First-principles data

PrCd(100) contact on SrTiN2(001) | r2SCAN+rVV10 with HSE06 band edges (remark: this method failed a lab check: a barrier's change between two metals on one substrate; 4f levels left out) | barrier height Φ_Bn: -0.17 eV | barrier height Φ_Bp: 2.09 eV
Sr3P2O8(01-12) on a Te(10-10) substrate | r2SCAN+rVV10 | ideal work of separation (W_sep): 0.37 J m⁻² | shortest nearest-neighbor distance across the interface: 2.64 angstrom | interface dipole: -0.53 eV
ZrH2(101) on a CsF(100) substrate | r2SCAN+rVV10 | shortest nearest-neighbor distance across the interface: 2.22 angstrom | interface dipole: 3.63 eV
NiSi(111) on a Cu2CdSnTe4(001) substrate | r2SCAN+rVV10 | shortest nearest-neighbor distance across the interface: 2.31 angstrom | interface dipole: -0.10 eV
NbB(111)–K(110) interface | r2SCAN+rVV10 | separation work: 1.02 J m⁻² | metal–substrate work of adhesion W_a (not exceeding 2σ_metal): 0.26 J m⁻² | contact angle θ: 0 degrees | interfacial separation: 2.62 angstrom
AlGaN2(10-10)–ScB12 interface | r2SCAN with HSE06 band edges (remark: this method failed its lab check) | barrier height Φ_Bn: 1.68 eV | barrier height Φ_Bp: 2.51 eV
cubic LaAlO3(110) (distorted by relaxation) on an IrO2(100) substrate | r2SCAN+rVV10 (remark: this method missed its lab check) | bulk static dielectric constant of the film material along the film normal: 29.5 | bulk ε_∞,zz of the film material (z along the film normal): 4.48
In0.75Ga0.25As/InAs0.125P0.875 on GaSb(001) | HSE06 + SOC | conduction band step from In0.75Ga0.25As to InAs0.125P0.875: 0.413 eV | valence band step from InAs0.125P0.875 to In0.75Ga0.25As: 0.252 eV | computed band gap of In0.75Ga0.25As: 0.194 eV | computed band gap of InAs0.125P0.875: 0.858 eV
AlGaN2(000-1)–TiC interface | r2SCAN | interface energy E_int: -1.23 J m⁻²
TaN(10-11) (P-6m2) contact on Pb2O3(100) | r2SCAN+rVV10 with HSE06 band edges (remark: this method failed a lab check: a barrier's change between two metals on one substrate) | barrier height Φ_Bn: 0.52 eV | barrier height Φ_Bp: 1.47 eV
β-Ga2O3/β-Al0.5In0.25Ga1.25O3 on β-Ga2O3(−201) | a dielectric-dependent hybrid + SOC | conduction band step from β-Ga2O3 to β-Al0.5In0.25Ga1.25O3: 0.281 eV | computed band gap of β-Ga2O3: 5.050 eV | computed band gap of β-Al0.5In0.25Ga1.25O3: 5.183 eV
GaAs(110)/Ge(110) interface | r2SCAN+rVV10 with dielectric-dependent hybrid r2SCAN band edges (remark: this method missed its lab check) | conduction band step from Ge to GaAs: 0.12 eV; vs experiment: the interface of Ge with GaAs: conduction band offset = 0.268 eV (GaAs's edge is the higher, 300 K)